Calculated properties

VASP (PBEsol) run on crystal of CuGaSe2 grown at anion share 1, copper share 0.5 and a temperature of 350 °C, with phosphorus doping of 10^16.5 per cm³ finished: acceptor ionisation energy = 0.0408 eV, log₁₀ of the concentration of compensating charges in cm⁻³ = 18.53
VASP (PBEsol) run on strontium-doped Cu2O with a dopant concentration of 10^18 cm⁻³, annealed at 400 °C after growth at 900 °C, an anion share of 0.2 and a hydrogen partial pressure of 10^−2 bar (remark: hydrogen from H2 or its compound with the anion, whichever gives it the lower chemical potential) finished: acceptor ionisation energy = 0.145 eV